First-principles data

We ran r²SCAN on YAg2SbSe4 (space group P2/m) and found that its theoretical min. direct gap (incl. SOC) is 0.80 eV.